Computed values

According to DD-PBE0 on HSE06 geometries, the point defect Cu$_\text{Ti}$ in anatase TiO$_2$ (charge -2, spin 1/2, about C2v symmetry, nucleus: Ti with 6 O at 1.83 to 2.02 Å, 2.99 Å from the atom with the most spin, mean of 4 alike) (remark: hardly checked against measurements for such a metal) has an isotropic HFCC of titanium-47 of 0.38 MHz and a ⁴⁷Ti anisotropic hyperfine coupling b (A∥ = a + 2b) of -0.14 MHz.